Computed values

Within HSE06, interstitial H in a heterostructure of monoclinic HfO2(010) between TiN(001) electrodes (4.2 Å from the electrode's outer plane at interface 1, in the monoclinic HfO2, 9.4×10¹³ per cm²) (remark: one site in one model; includes another atom's leaving its site) is found to have a number of Bader electrons that the electrode gains from the defect of -0.43, a length of the H atom's shortest bond, to Hf of 1.97 Å and a Bader charge of the H atom of -0.58 e.
Within ωB97M-V//ωB97X-D3(BJ), the reactant complex of the gas-phase reaction Si(CH3)3(N(CH3)2) + Si(OH)(OSiH3)3 → Si(CH3)3(OSi(OSiH3)3) + HN(CH3)2 (singlet; second reactant: a molecular model of a lone silanol; surface modeled: silica) (remark: not checked against measurements) is found to have an enthalpy at 298 K relative to the separated reactants of -50.5 kJ/mol.